[optB88-vdW] Co4CuNi2 [P3m1, trigonal], Co-site Ru (RuCo) (site 6 of 8), 12.5% Ru: mean density of states in a window of roughly ±0.4 eV centred on E_F = 1.073 states/eV per atom, spin polarisation near the Fermi level = -47.64 %, maximum local spin moment = 1.644 μB
[DFT-LDA] Ag6AuZn2 [C2/m, monoclinic] (remark: doubtful: it includes the strain energy of another functional's geometry): formation energy per atom = -0.04 eV/atom
[DFT (r2SCAN)] AuRh2Y2 [P4/mbm, tetragonal]: lattice parameter along the a axis = 7.235 angstrom, lattice parameter c = 3.845 angstrom, ρ_calc = 9.580 g/cm³, nearest-neighbor distance averaged over all atoms = 2.752 angstrom, minimum nearest-neighbour distance = 2.696 angstrom
[PET-OMat-S (machine-learned potential)] Ag3Ca4Cd [Im-3m, cubic]: formation energy per atom = -0.32 eV/atom
[hybrid DFT (HSE06)] (1 1 0)-oriented Br2Cs surface [I4/mmm, tetragonal], 10.3 Å film: ionization potential (IP) = 6.26 eV
[rVV10] GeP [R-3m], sheet, 1 layer: CBM depth below vacuum = 4.73 eV
[MACE-MPA-0 (machine-learned potential)] AgCuSe4SnZn [I-4, tetragonal], Sn-site Ge (GeSn), 1 in 4: substitution energy E_sub = 0.42 eV
[DFT-LDA] Al8As12Ga3In [Cm, monoclinic]: orientationally averaged effective hole mass (harmonic average) = 0.173 m0
[WC] Ca6ZnAl [I4/mmm] (remark: doubtful: it includes the strain energy of another functional's geometry): formation energy per atom = -0.10 eV/atom
[DFT (PBEsol)] HfInPtRh, (100)-cut slab, about 8 Å thick, with Ga for the outermost In: mean density of states in a window of roughly ±0.2 eV centred on E_F = 0.548 states/eV per atom
[DFT (PBEsol)] Ca8Zn6CdIn [Cmmm]: formation energy per atom = -0.26 eV/atom
[DFT (r2SCAN)] InAlB2N4 [Pmm2], neutral B vacancy, 32-atom cell: total spin moment m_s of the cell = 2.999 μB